the Σ3 (221̄)/(001)[11̄0] asymmetric tilt grain boundary of CsCl-structured RuAl was studied in DFT-r2SCAN, where its shortest Al-Al contact equals 2.72 Å, its smallest distance between an aluminum atom and any ruthenium atom equals 2.47 Å and its shortest Ru-Ru contact equals 2.33 Å.

Within rev-vdW-DF2, the cyclic adsorbate cyclo[CCHCH(O)CHCHCH] on a W(110) slab is found to have a minimum adsorbate–surface O–W distance of 2.10 Å, a minimum adsorbate–surface C–W distance of 2.18 Å, an O–C bond length in the adsorbate of 1.52 Å and a longest C-C bond length in the adsorbate of 1.52 Å.

Within RPBE on r2SCAN+rVV10 geometries, one Cr atom on a substrate-free 1T-SnS₂ single layer with an isolated S vacancy in the upper atomic plane of S (remark: not checked against measurements; a trap on the path costs more to leave; from below, a trap on the path costs more to leave) is found to have an E_a for penetration of the sheet from above, from the landing site of 0.28 eV and an activation energy for passing through the sheet from below, starting from the landing site of 0.73 eV.

Within ωB97M(2)//PBE0-D3(BJ), the gas-phase reaction SeH(OEt) → SeH + OEt (remark: not checked against measurements) is found to have an enthalpy of bond dissociation at 298 K of 220.3 kJ mol⁻¹.